Simulation summary

Mn impurity at the Σ5 (210)[001] symmetric tilt grain boundary in face-centered cubic Cu (1 solute atom per 0.86 nm²) was studied in r²SCAN (remark: this method missed its lab check), where its min E_seg vs. substitutional solute in bulk Cu (E_seg < 0: segregation favored) equals -0.30 eV.
Zr at the Cu(111)/TiN(111) coincidence interface with Ti-terminated TiN (lowest-energy interstitial site, 1 solute per 0.66 nm², 4:3 surface-cell coincidence, twist 30°, TiN strain -2.4% and -2.4%) was studied in r²SCAN (remark: not checked against measurements; an idealized interface, with no sites tried inside the TiN), where its E_seg relative to a substitutional site in bulk Cu (negative if bound) equals 1.17 eV.